Simulation summary

## high-Σ asymmetric grain boundary in fcc Cu (Σ75, 52.2°, planes (3 -4 0)/(2 -11 10)) with interstitial H, site ranked 3 of 151 from the most stable by a learned potential, 1.04 solute atoms per nm²
DFT-r2SCAN results
remark: not checked against measurements; may depend on the cell's size
energy of segregation from the most favorable bulk Cu site (negative for exothermic segregation): -0.26 eV